DFT results

La2Au4Ga3Ge (P-4m2) / DFT (r2SCAN) / mean Bader charge (La) 1.65 e / mean Bader charge (Au) -1.08 e / mean Bader charge (Ga) 0.32 e / mean Bader charge (Ge) 0.06 e
Li6CuF8 (I4/mmm) / r2SCAN+U / mean Bader charge (Li) 0.92 e / mean Bader charge (Cu) 1.38 e / mean Bader charge (F) -0.86 e
Cs2AcPuO6 (Fm-3m) / r2SCAN+U / mean Bader charge (Cs) 0.84 e / mean Bader charge (Ac) 2.32 e / mean Bader charge (Pu) 2.75 e / mean Bader charge (O) -1.13 e
LaMn2AmO6 (Pmc21) / r2SCAN+U / mean Bader charge (La) 2.15 e / mean Bader charge (Mn) 1.79 e / mean Bader charge (Am) 2.10 e / mean Bader charge (O) -1.31 e